Calculations on monoclinic La3ONS2 (C2/m, no. 12) with r²SCAN yield a max. phonon frequency of 599 1/cm, a highest LO phonon frequency at Γ of 598 1/cm, a phonon band centre of 219 1/cm, a Debye temperature from the mean phonon frequency of 420 K, a largest gap in the vibrational density of states (VDOS) of 7 1/cm and an energy of zero-point lattice vibrations of 40.7 meV atom⁻¹.

Calculations on orthorhombic BaMnO2Se (Cmcm, no. 63) with r²SCAN (remark: may be too low, without LO-TO splitting) yield a max. phonon frequency of 676 1/cm.

With r²SCAN, we obtain for CuAu-ordered CuInS2 an average on-site force constant of Cu of 55 N/m, an average on-site force constant of In of 154 N/m and an average on-site force constant of S of 142 N/m.

With r²SCAN, we obtain for orthorhombic GaAsO4 (C222_1, no. 20) a largest thickness-shear coupling k² of 2.2 %, a max. e31,f (clamped film) of 0.22 C/m2 and a highest figure of merit for piezoelectric energy harvesting of 0.9 GPa.

With r2SCAN and HSE06, we obtain for orthorhombic Sc2CrTeO8 (Cmmm, no. 65) an ε(0) of 21.9.

With r²SCAN, we obtain for tetragonal La2Pt2O5 (P4_2/m, no. 84) (T = 300 K) a lattice component of thermal conductivity (κl) of 8.5 W/m-K, a κL (isotopically pure) of 8.6 W/m-K, a phonon thermal conductivity for a grain size of 100 nm of 5.2 W/m-K, a lattice contribution to the thermal diffusivity of 3.6 mm²/s, a CV of 2.37 MJ/(m³ K) and a Cv-weighted anharmonic phonon linewidth as % of frequency of 0.94.

With r2SCAN with spin–orbit coupling, we obtain for tetragonal LaBiO2Te (I4mm, no. 107) (remark: The undoped crystal's own electrons and holes change the coefficient by 10 μV/K or more up to 10¹⁸ per cm³ at 600 K and up to 10¹⁹ at 900 K, and the second set's often at heavier doping and lower temperature too. Those values hang on the gap, and on giving electrons and holes the same relaxation time. r2SCAN usually makes a gap too narrow. HSE06 gives these bands a gap of 1.01 eV) an intrinsic carrier conc. (T = 600 K) of 5.1e+16 cm^-3 and an intrinsic carrier conc. (T = 900 K) of 1.5e+18 cm^-3.

With r2SCAN+U, we obtain for trigonal Mn3Nb6O11 (P-3m1, no. 164) (T = 300 K) an a-axis lattice thermal conductivity of 13 W/m-K, a lattice thermal conductivity along the b axis of 13 W/m-K and a κ_lat (c axis) of 11 W/m-K.